Simulation summary

Compound & Symmetry & Case & Method & Remark & Only stable charge [e] \\
\hline
wurtzite gallium(III) nitride & - & pair made of Mg incorporated on the Ga sublattice and O incorporated on the N sublattice & HSE & shallow levels aren't counted & 0 \\
cubic BAs & F-43m & Be on B's site & HSE & shallow levels aren't counted & -1 \\
InGaZnO4 & P2/m & F on O's site, an ordered alloy & HSE & shallow levels aren't counted & 1 \\
3C-silicon carbide & - & pair made of B incorporated on the Si sublattice and O incorporated on the C sublattice & HSE & shallow levels aren't counted & 1 \\
zincblende SiGe & F-43m & As incorporated on the Si sublattice, atomically ordered alloy & HSE & shallow levels aren't counted & 1 \\
zincblende gallium(III) arsenide & - & pair made of Si incorporated on the As sublattice and H in an interstitial position & HSE & shallow levels aren't counted & 0 \\
wurtzite zinc(II) oxide & P6_3mc & In incorporated on the Zn sublattice & HSE & shallow levels aren't counted & 1 \\
zinc-blende ZnSe & F-43m & In on Zn's site next to N on Se's site & HSE & shallow levels aren't counted & 0 \\
diamond-cubic germanium & Fd-3m & substitutional Zn impurity & HSE & shallow levels aren't counted & -2 \\
silicon-I & - & Li in an interstitial position & HSE & shallow levels aren't counted & 1 \\
tungstenite (tungsten disulphide) & P6_3/mmc & pair made of C incorporated on the S sublattice and H in an interstitial position & HSE & shallow levels aren't counted & -1 \\
tetragonal stannous oxide & - & In incorporated on the Sn sublattice & HSE & shallow levels aren't counted & -1 \\
rutile germanium oxide & - & pair made of Ga incorporated on the Ge sublattice and H in an interstitial position & HSE & shallow levels aren't counted & 0 \\
CuAu-I ordered GaInAs2 & P-4m2 & pair made of Be incorporated on the Ga sublattice and Si incorporated on the In sublattice, atomically ordered alloy & HSE & shallow levels aren't counted & 0 \\
zincblende gallium(III) phosphide & - & pair made of Cd incorporated on the Ga sublattice and N incorporated on the P sublattice & HSE & shallow levels aren't counted & -1 \\
zincblende aluminum arsenide & F-43m & Te incorporated on the As sublattice & HSE & shallow levels aren't counted & 1 \\
beta-gallia & C2/m & pair made of Ge incorporated on the Ga sublattice and Hf incorporated on the Ga sublattice & HSE & shallow levels aren't counted & 2 \\
zincblende indium(III) phosphide & - & pair made of Mg incorporated on the In sublattice and H in an interstitial position & HSE & shallow levels aren't counted & 0 \\
sphalerite-type cadmium telluride & - & pair made of In incorporated on the Cd sublattice and P incorporated on the Te sublattice & HSE & shallow levels aren't counted & 0 \\
molybdenite (molybdenum(IV) sulfide) & P6_3/mmc & Se incorporated on the S sublattice & HSE & shallow levels aren't counted & 0 \\
rhombohedral LaAlO3 & R-3c & Hf on Al's site & HSE & shallow levels aren't counted & 1 \\
bixbyite indium sesquioxide & - & pair made of Sn incorporated on the In sublattice and H in an interstitial position & HSE & shallow levels aren't counted & 2 \\